First-principles data

## alpha-Al2O3 [R-3c], As on Al's site, charge -1, spin 1/2, about C3 symmetry
PBEsol on HSE06 geometries results
net unpaired spin on all aluminum atoms combined: 0.03 electrons
net unpaired spin on all arsenic atoms combined: 0.61 electrons
net unpaired spin on all oxygen atoms combined: 0.36 electrons

## Cl-terminated Si(100)-(2×1) (one Cl per dimer atom), surface Si atom (bonded to Cl and 2 Si, and to Cl of the adsorbate; 2.0 Å below the adsorbate-free surface's top heavy atom) beside reacted Cl2 (split into 2 × Cl (on Si)), adsorption density 0.85 nm⁻²
HSE06 ΔSCF on r2SCAN+rVV10 geometries results
remark: other products may be lower
Si 2p3/2 core ionization energy (relative to the vacuum level of the surface with no adsorbate, calibrated using one experimental peak): 106.79 eV
Si 2p3/2 chemical shift referenced to the substrate's own Si 2p3/2 line: 1.72 eV

## titanium trialuminide [I4/mmm, #139], Al-site vacancy (V_{Al}), Strukturbericht D0_22
DFT (r2SCAN) results
remark: this method missed its lab check on diffusion in compounds
effective defect formation energy in the stoichiometric compound at 300 °C: 2.38 eV

## interstitial chlorine just below the rhodium (100) surface, most stable subsurface site at depths of 2.15 to 4.3 Å, 1.7 Cl per nm²
r2SCAN+rVV10 on rescaled rev-vdW-DF2 geometries results
remark: the same calculation in rev-vdW-DF2 missed its lab check on pure metals; a host atom moved far off its site
absorption energy E_abs of Cl referenced to HCl(g) − 1/2 H₂(g) (negative when exothermic): 5.33 eV
energy difference ΔE with respect to Cl at the surface adsorption site: 7.07 eV

## pair of neutral K and Hf atoms in vacuum, collision: head-on, energy: CM frame, electronic state: lowest found
scalar-relativistic ωB97M-V results
remark: not checked against measurements; lacks spin-orbit coupling, which matters here
internuclear separation at closest approach for E = 1 eV: 2.442 Å
internuclear separation at closest approach for E = 3 eV: 2.078 Å
internuclear separation at closest approach for E = 10 eV: 1.716 Å
internuclear separation at closest approach for E = 30 eV: 1.409 Å
internuclear separation at closest approach for E = 100 eV: 1.090 Å

## one Y atom on a free-standing 1H-MoSe₂ sheet with an isolated Mo vacancy, at the energy maximum along the penetration reaction coordinate
r2SCAN+rVV10 results
perpendicular distance from the mid-plane of the sheet: 2.37 Å
net atomic charge of Y from Bader analysis: 1.84 e
Y magnetic moment (Hirshfeld): 0.05 μ_B
N↑ − N↓: 3 μ_B
minimum Y–Se separation: 2.57 Å
structural deformation energy of the sheet: 1.44 eV

## tungsten [Im3̄m, #229], fully relaxed (110)[11̄0] shear deformation
DFT (r2SCAN) results
volumetric strain at a shear strain of 17.5%: 1.1 %
volumetric strain at a shear strain of 19.2%: 1.3 %
volumetric strain at a shear strain of 21%: 1.5 %

## m-HfO2, Tc on Hf's site, net spin 3 μB at charge 0 and 2 μB at charge -1
DD-r2SCAN results
remark: such values missed their lab check
E(q = 0, Req of q = -1) − E(q = 0, Req of q = 0): 0.89 eV
Huang-Rhys parameter for charge state 0, from the relaxed geometry of charge state -1: 16
effective phonon energy ħΩ in charge state 0, along the 0/-1 configuration coordinate: 50 meV
E(q = -1, Req of q = 0) − E(q = -1, Req of q = -1): 0.88 eV
Huang-Rhys parameter for charge state -1, from the relaxed geometry of charge state 0: 16
effective phonon energy ħΩ in charge state -1, along the 0/-1 configuration coordinate: 49 meV

## polar orthorhombic (Pca21) Hf₀.₅Zr₀.₅O₂ with Sc on 6.25% of the cation sites and compensating vacancies on 1.56% of the O sites, (001) film, equibiaxial strain +1%, one SQS realization, cell contents Hf₁₅Zr₁₅Sc₂O₆₃
r2SCAN+rVV10 results
average Born effective charge of Sc: 3.92 e
average Born effective charge of Hf: 5.21 e
average Born effective charge of Zr: 5.30 e
average Born effective charge of O: -2.63 e

## 3C-silicon carbide, Au hopping between interstitial positions, path: the lowest for long-range travel, charge +1
DFT (PBEsol) results
remark: not checked against measurements
diffusion barrier: 1.61 eV
pressure derivative of the migration barrier, dE_m/dP: 1.6 Å³
strain derivative of the migration barrier for biaxial strain in the (001) plane (tensile positive), minimum over orientations: -56 meV/%
rate of change of the diffusion barrier with equibiaxial tensile strain in the (001) plane, highest value over orientations: -16 meV/%
lower limit over orientations of the slope of hopping barrier versus tensile strain, uniaxial loading along [110]: -143 meV/%
upper limit over orientations of the slope of hopping barrier versus tensile strain, uniaxial loading along [110]: 84 meV/%

## reactant complex of the gas-phase ligand exchange WH2Cp2 + AlCl3 → WH2CpCl + AlCpCl2, in the singlet electronic state
ωB97X-D3(BJ) results
ΔS with respect to the free reactants at 298 K and 1 bar: -183.3 J/(mol K)
length of the extra tungsten-aluminum bond connecting the two reaction partners: 2.71 Å
W–Al Mayer BO (additional inter-reactant bond): 0.51
length of the extra hydrogen-aluminum bond connecting the two reaction partners: 1.99 Å
H–Al Mayer BO (additional inter-reactant bond): 0.20
Hirshfeld charge of the first reactant fragment: 0.53 e

## reaction Co(acac)2(g) + Al(CH3)3(g) → CoAl(s) + 9/5 CH2CCHCCH(g) + 4 CO(g) + 79/10 H2(g), acac: acetylacetonate
optB88-vdW//rev-vdW-DF2 results
remark: this method missed its lab check, putting depositions too far uphill
reaction energy from total electronic energies: 13.14 eV
reaction free energy at 200 °C with each gas at 1 bar: 3.54 eV
reaction free energy at 300 °C with each gas at 1 bar: 1.94 eV
reaction free energy at 400 °C with each gas at 1 bar: 0.32 eV

## amorphous 5:1:6 indium-gallium-zinc oxide, O atom (bonded to 3 In at 2.03 to 2.09 Å), pristine structure from quench run 4
HSE06 on r2SCAN geometries results
remark: such values missed their lab check; a learned potential made the glass
NQCC C_Q for ¹⁷O: 3.75 MHz

## β-Si3N4(0001) with 6.0 NH2 and 6.0 NH per nm², band of the rock of NH2 bonded to Si (the 3rd highest in wavenumber of 3 such; one mode per cell) at the reacting site after the step N-H* + Hf(NMe2)4 → N-Hf(NMe2)3* + HNMe2, 1.5 nm² cell
rev-vdW-DF2 results
remark: not checked against measurements; the product may have lower forms; less sure, as it couples to atoms that were held
out-of-plane IR intensity per cell: 1.6 km/mol

## [Al(C₇H₄O₃)(H₂O)₄]⁺(aq), octahedral, singlet, ligand bound by 1 carboxyl O and 1 phenolic O; ligand, in any protonation state: salicylate
ωB97M-V/SMD//B3LYP-D4 with no outer waters results
Wiberg bond order from Al to the ligand's phenolic O: 0.49
Al-O(carboxyl) bond order (Wiberg): 0.46
lowest Wiberg index between aluminum and an aqua ligand: 0.34
Al–H₂O Wiberg bond order (highest value): 0.35

## nitrogen-on-oxygen substitutional defect in amorphous indium-gallium-zinc oxide (In:Ga:Zn molar ratio of 1:1:2), at EF = E_CBM, against ½N₂ and ½O₂
HISS results
remark: a learned potential made the glass; not checked against measurements, and a related check on crystals missed
formation energy standard deviation among defect sites, charge +1: 0.55 eV
formation energy standard deviation among defect sites, charge -1: 0.29 eV